## orthorhombic Sc2In2AlGaN6 (No. 25), 2:2 superlattice
PBE results
average bond length from Ga to its 6 closest atoms: 2.200 Å